Calculated properties

[HSE06] ZrRhSb (F-43m), Pb substituting for Sb, 12.5% Pb (remark: doubtful: differences from other cells or methods may come from unequal k-meshes, smearings or other settings): calculated width of the largest electronic gap close to E_F = 1.396 eV
[r²SCANh] Mg2AgInS4 (I-42m): calculated width of the largest electronic gap close to E_F = 2.866 eV, calculated gap between the highest occupied and lowest unoccupied levels = 2.866 eV
[HSE06+D3(BJ)] In3Se2S (P3m1), Se_S^0 (site 2 of 2), 36-atom cell: calculated width of the largest electronic gap close to E_F = 1.276 eV, calculated gap between the highest occupied and lowest unoccupied levels = 1.276 eV
[HISS] HgZnC4N4S4 (P1), V_N^0, 28-atom cell (remark: doubtful): calculated width of the largest electronic gap close to E_F = 1.766 eV
[AM05] CsNiF3 (R3m), Co_Ni (site 1 of 2), 1 in 6 (remark: doubtful): calculated width of the largest electronic gap close to E_F = 0.717 eV
[r²SCAN] InGa2AlP4 (Pm), Pb_In, 1 in 4: calculated width of the largest electronic gap close to E_F = 0.948 eV, calculated gap between the highest occupied and lowest unoccupied levels = 0.000 eV
[HSE06] ST12 Ge: calculated width of the largest electronic gap close to E_F = 0.938 eV, calculated gap between the highest occupied and lowest unoccupied levels = 0.938 eV
[HSE06] MgCd3Hg3S7 (P1): calculated width of the largest electronic gap close to E_F = 1.421 eV, calculated gap between the highest occupied and lowest unoccupied levels = 1.421 eV
[LDA] In3Ga3AlP7 (R3m), Cd_In (site 3 of 3), 1 in 9 (remark: doubtful): calculated width of the largest electronic gap close to E_F = 0.530 eV
[PBEsol+SOC] Ba3NiO4 (R-3c) (remark: doubtful): calculated width of the largest electronic gap close to E_F = 1.051 eV
[DD-r²SCANH] monoclinic As2Se3, Te_Se (site 1 of 3), 1 in 24: calculated width of the largest electronic gap close to E_F = 1.902 eV, calculated gap between the highest occupied and lowest unoccupied levels = 1.902 eV [measured: undoped As2Se3 (P21/c): band gap 1.8 eV]
[HSE06] Sr3GeO5 (P-43m), V_Sr^0, 36-atom cell: calculated width of the largest electronic gap close to E_F = 2.062 eV, calculated gap between the highest occupied and lowest unoccupied levels = 1.798 eV, net spin magnetic moment per cell = 2 μB, maximum atom-resolved spin moment = 0.923 μB